trimethylsilylated α-cristobalite SiO2(101) with 2.4 OSiMe3 and 2.4 OH per nm², etch step (*O)Si(CH3)3 + HF(g) + HF(g) → *OH + HF(g) + SiF(CH3)3(g) (HF breaking the last Si-O back bond, with a second HF as the proton's relay), in-plane supercell area: 1.63 nm2 / RPBE//r²SCAN+rVV10 (remark: r2SCAN+rVV10 missed its lab check on barriers; a higher saddle may lie on the way) / activation barrier (from the adsorbed state): 1.44 eV / transition-state energy (relative to the separated reactants): 1.06 eV / reverse barrier (from the adsorbed products): 2.61 eV
Ru(acac)(CO)2* → Ru(CO)2* + acac* on Ru(10-15), acac: acetylacetonate / optB88-vdW//rev-vdW-DF2 (remark: this method puts whole depositions too far uphill) / reaction energy (each species adsorbed separately): -0.42 eV
the gas-phase dissociation Ir(MeCp)(CO) → Ir(CO) + MeCp / PBE0-D3(BJ)//ωB97X-D3(BJ) (remark: not checked against measurements; a ground state's spin is unsure) / bond dissociation energy at 0 K: 3.20 eV
chlorinated monoclinic HfO2(-111), with 9.2 Cl per nm², ligand transfer Cl* + Hacac → acac* + HCl, which hands acac to a top Hf atom (originally bonded to 4 O and 3 Cl), 1.31 nm² cell / transition-state theory on HSE06-D3(BJ)//r²SCAN+rVV10 (remark: r2SCAN+rVV10 missed its lab check on barriers; a higher saddle may lie on the way; a lower path may exist; includes the strain of a crowded layer) / log10 of the rate of crossing the barrier in s⁻¹ (from the gas at 1 Torr, per free site, 150 °C): -8.9 / log10 of the rate of crossing the barrier in s⁻¹ (from the gas at 1 Torr, per free site, 250 °C): -7.2 / log10 of the rate of crossing the barrier in s⁻¹ (from the gas at 1 Torr, per free site, 350 °C): -6.0 / log10 of the rate constant of crossing the barrier in s⁻¹ (from the adsorbed state, 150 °C): -3.2 / log10 of the rate constant of crossing the barrier in s⁻¹ (from the adsorbed state, 250 °C): -0.3 / log10 of the rate constant of crossing the barrier in s⁻¹ (from the adsorbed state, 350 °C): 1.7
Cu2O(100) with 5.6×10¹⁴ cm⁻² bridging OH (copper native oxide model), reaction SiMe2(NMe2)2 → SiMe2(NMe2)* + NMe2* (with further changes of bonds; SiMe2(NMe2)2 = bis(dimethylamino)dimethylsilane), 1.43 nm² slab cell, gas phase at 10 Pa / transition-state theory on HSE06-D3(BJ)//r²SCAN+rVV10 (remark: r2SCAN+rVV10 missed its lab check on sticking probabilities; other bonds change too; the saddle covers only part of the step; with estimated vibrations) / log10 of the net rate per site in s⁻¹, ignoring competing reactions (150 °C): -10.9 / log10 of the net rate per site in s⁻¹, ignoring competing reactions (250 °C): -9.4 / log10 of the net rate per site in s⁻¹, ignoring competing reactions (350 °C): -8.4 / log10 of the net rate per site in s⁻¹, ignoring competing reactions (450 °C): -7.6
extra gallium atom in organosilicate glass (SiCOH) with one methyl group per three Si, charge state 0, averaged over the lowest-energy site in each cell / DD-PBE0 on r²SCAN geometries (remark: not checked against measurements; the glass is a bond-switching model) / solution energy (against a free Ga atom): -0.07 eV
O2 interstitial in melt-quenched amorphous InGaZnO4 (quench rate: 3 K/ps), site adjoining a void, optimized at q = 0 to O2 of spin multiplicity 3, one O with a 2.43 Å bond to Zn, the other with no M–O bond, ε_F at the CBM, chemical potential from O2 gas / r2SCAN (remark: a learned potential made the glass; not checked against measurements, and a related check on crystals missed; without dispersion; one site in one model; includes a lasting rearrangement of the glass) / formation energy (charge 0): 0.65 eV
one Ag atom on free-standing graphene with a trivacancy / rev-vdW-DF2 on r²SCAN+rVV10 geometries (remark: the same calculation in r2SCAN+rVV10 missed its lab check) / binding energy (at its deepest site, against the free atom, positive if bound): 2.89 eV / energy relative to the free atom (at the transition state for passing through): -2.10 eV / energy relative to an adatom on the pristine sheet (at its deepest site): -2.72 eV / energy relative to an adatom on the pristine sheet (at the transition state for passing through): -1.94 eV
wurtzite AlN, substitutional Ta on the Al site, direction-averaged, q = +2, n_def = 1e20 cm⁻³, carrier-phonon scattering not included / r²SCAN + T-matrix and Boltzmann transport (remark: this method missed its lab check on dopants that give free carriers; the defect's scattering is probably a little low) / lattice thermal conductivity at 300 K (free paths limited by boundaries to 20 nm): 27.2 W/(m K) / lattice thermal conductivity at 300 K (free paths limited by boundaries to 100 nm): 51.8 W/(m K) / lattice thermal conductivity at 300 K (free paths limited by boundaries to 1000 nm): 73.0 W/(m K)
elementary step COH* → CO* + H* at the Al/Co-terminated (110) surface of CoAl / harmonic transition-state theory on rev-vdW-DF2 (remark: this method missed its lab check on barriers) / log10 of the forward rate constant in s⁻¹ (200 °C): 5.5 / log10 of the forward rate constant in s⁻¹ (300 °C): 6.9 / log10 of the forward rate constant in s⁻¹ (400 °C): 7.9 / log10 of the backward rate constant in s⁻¹ (300 °C, per site at unit coverages): -6.0
Nb5Ge3 (I4/mcm), r2SCAN-relaxed structure / HSE06 + Boltzmann transport with a constant mean free path (remark: the same calculation in r2SCAN missed its lab check) / ordinary weak-field Hall coefficient at 295 K (negative if electron-like) (field along a): -2.54 ×10⁻¹⁰ m³/C / ordinary weak-field Hall coefficient at 295 K (negative if electron-like) (field along c): 0.956 ×10⁻¹⁰ m³/C / ordinary weak-field Hall coefficient at 295 K (negative if electron-like) (averaged over directions): -1.38 ×10⁻¹⁰ m³/C
elementary step SiClI3* → SiClI2* + I* at the Co/Si-terminated (100) surface of CoSi / harmonic transition-state theory on RPBE//rev-vdW-DF2 / log10 of the backward rate constant in s⁻¹ (300 °C, per site at unit coverages): 5.6 / log10 of the reaction probability per collision from the gas (300 °C): 0.0